DFT results

## Si2C3 (Cm), neutral V_Si defect (site 4 of 4), 50-atom simulation cell, Si-rich chemical potentials
DFT (r2SCAN) results
ΔEf: 5.00 eV

## HfTaSe3Te (P3m1), neutral Ta-on-Hf antisite, 24-atom cell, from the pure elements
rVV10 results
ΔEf: 1.80 eV

## NaBaAgSnS4 (I-4), neutral Ba vacancy, 32-atom cell, from the pure elements
revTPSS results
remark: doubtful: it includes the strain energy of another functional's geometry
ΔEf: 5.80 eV

## Zn3SSeTe (Pm), neutral V_S defect (site 2 of 2), supercell size: 24 atoms, reference: pure elements
DFT-PBEsol results
ΔEf: 3.63 eV

## Ti4WC4N (R-3m), neutral N-on-C antisite (next to 3 Ti and 3 W), 40-atom cell, from the pure elements
DFT-PBEsol results
ΔEf: -1.39 eV

## Zr4IrGa (I422), neutral V_Zr defect, supercell size: 24 atoms, reference: pure elements
DFT (r2SCAN) results
ΔEf: 3.16 eV

## La10In3Sb3 (P-62m), neutral In interstitial, 32-atom cell, from the pure elements
MS1 results
remark: doubtful: it includes the strain energy of another functional's geometry
ΔEf: -1.15 eV

## lithium hexafluoroplumbate(IV) (R3), neutral V_F defect (site 2 of 2), supercell size: 36 atoms, reference: pure elements
r²SCAN+rVV10 results
remark: doubtful: it includes the strain energy of another functional's geometry
ΔEf: 3.06 eV

## Pt4NiCuAl9 (P1), neutral V_Al defect (site 5 of 9), supercell size: 45 atoms, reference: pure elements
r²SCAN-L results
remark: doubtful: it includes the strain energy of another functional's geometry
ΔEf: 2.17 eV

## Sc6PtCu5 (Cmmm), neutral Pt_Cu defect (site 1 of 3), supercell size: 36 atoms, reference: pure elements
DFT (r2SCAN) results
ΔEf: -2.17 eV

## KLaTi2O6 (C2/m), neutral V_O defect (4-fold site), supercell size: 30 atoms, reference: pure elements
MACE-MPA-0 (machine-learned potential) results
ΔEf: 5.69 eV

## Mg2Ag5Cu (Pbam), neutral Ag-on-Mg antisite, 32-atom cell, from the pure elements
hybrid DFT (HSE06) results
remark: doubtful: it includes the strain energy of another functional's geometry
ΔEf: 0.53 eV

## BaCoSi (P4/nmm), neutral V_Si defect, supercell size: 24 atoms, reference: pure elements
MACE-MPA-0 (machine-learned potential) results
ΔEf: 2.65 eV

## Y8S7 (I4/mmm), neutral V_S defect (site 3 of 3), 30-atom simulation cell, S-rich chemical potentials
vdW-DF2 results
ΔEf: 4.33 eV

## TaNb2WS8 (Imm2), neutral V_S defect (site 3 of 4), supercell size: 24 atoms, reference: pure elements
r²SCAN+D3(BJ) results
ΔEf: 2.63 eV

## Pb2CdSnSe4 (R-3m), neutral Pb_Sn defect, supercell size: 32 atoms, reference: pure elements
DFT (LDA) results
remark: doubtful: it includes the strain energy of another functional's geometry
ΔEf: -0.25 eV